DFT results

[DFT (PBEsol)] HfSnO4 in Cmmm, orthorhombic, +3% biaxial strain in the (001) plane: unit-cell edge length a = 6.977 Å, lattice constant b = 7.029 Å, c-axis lattice parameter = 3.140 Å, theoretical density = 7.790 g/cm3, mean nearest-neighbor separation = 2.078 Å, shortest Sn nearest-neighbour distance = 2.086 Å